formula & symmetry & system & method & remark & result \\
\hline
Mg2TaN3 & C2/c & -0.75% uniaxial strain along [010] & r2SCAN & - & electron effective mass 0.61 mₑ \\
Pt$_{7}$Ag & Fm$\bar{3}$m, cubic & - & EAM (force field) & - & G$_{H}$ 64.62 GPa; Hill Young's modulus E$_{H}$ 179.7 GPa; elastic stiffness c11 334.5 GPa; elastic stiffness c12 242.8 GPa; elastic stiffness c44 81.31 GPa; ν$_{H}$ 0.390 \\
Cr4VSe8 & P-3m1 & - & SevenNet-l3i5 (machine-learned potential) & without LO-TO splitting & highest optical phonon frequency at Γ 300 cm^-1 \\
Al3PAs2 & P-3m1 & - & LAK & - & density of states within about 0.2 eV of the Fermi energy 0.305 states/eV per atom \\
ZrCo5 & F-43m & -3.6% uniaxial strain along [111], other dimensions held & LDA & - & calculated energy band gap 0.00 eV \\
Ta$_{2}$FeCu & P4/mmm, tetragonal & at the lattice parameters of Hf$_{2}$FeCu & MACE-MPA-0 (machine-learned potential) & - & elastic stiffness c11 105.5 GPa; elastic stiffness c12 90.81 GPa; elastic stiffness c13 103.5 GPa; elastic stiffness c33 107.4 GPa; elastic stiffness c44 32.32 GPa \\
ordered HgSe$_{0.75}$S$_{0.25}$ & Cc, monoclinic & - & LDA & doubtful & hole effective mass (harmonic mean over directions) 0.715 mₑ \\
Rb$_{2}$SiF$_{6}$ (rubidium fluosilicate) & Fm$\bar{3}$m, cubic & at the lattice parameters of Cs$_{2}$SiF$_{6}$ & PBEsol & - & electron effective mass 0.56 mₑ \\
CTe$_{2}$ (carbon ditelluride) & Pbcn, orthorhombic & - & DD-r²SCANH & - & calculated energy band gap 2.00 eV \\
LaCuPb & P6$_{3}$mc, hexagonal & (10$\bar{1}$0) in-plane biaxial strain of -0.75% & r²SCAN+SOC & - & calculated energy band gap 0.00 eV \\
NbPtS2Se2 & Pm & at 2 GPa & TPSS & - & density of states within about 0.2 eV of the Fermi energy 0.488 states/eV per atom \\
Co6PdRu & Pmm2 & - & PBEsol & - & average volume per atom 11.4 A^3/atom \\
BaP$_{2}$HfO$_{6}$ & R$\bar{3}$, rhombohedral & - & MACE-MPA-0+D3(BJ) (machine-learned potential) & doubtful: it relaxed to a cell whose proportions differ from the given one's by over 8% & heat of formation -2.75 eV atom⁻¹ \\
La$_{2}$Zn$_{5}$Al$_{3}$ & P$\bar{4}$m2, tetragonal & pressurized to 3 GPa & HSE06 & - & average volume per atom 19.5 A^3/atom \\
FeSnPb$_{2}$O$_{6}$ & R$\bar{3}$, rhombohedral & R$\bar{3}$ ordered phase, 100% dissimilar pairs & rVV10 & doubtful & heat of formation -1.42 eV atom⁻¹ \\
MgAg2F8 & I422 & - & HSE06 & - & calculated energy band gap 3.21 eV \\